First-principles data

We ran transition-state theory on r2SCAN+rVV10 on the reaction O-[C3H9Si]* + MoO2Cl2 → O-MoO2Cl* + [C3H9Si]Cl at a full inhibitor layer of hexamethyldisilazane (bound by SiMe3(NHSiMe3) + H* → SiC3H9* + SiC3H11N; 2.8 per nm²), less one molecule per cell, on non-crystalline SiO2 with 4.1 surface OH groups per square nanometer (in-plane cell area 1.45 nm², pressure of the gas 10 Pa) (remark: not checked against measurements; one patch of a glass that a learned potential made; the slab has a lower form; with estimated vibrations) and found that its log10 of the prefactor of the reaction from the adsorbed state in s⁻¹ (400 °C) is 12.3 and its log10 of the rate constant of the reaction from the adsorbed state in s⁻¹ (400 °C) is 2.1.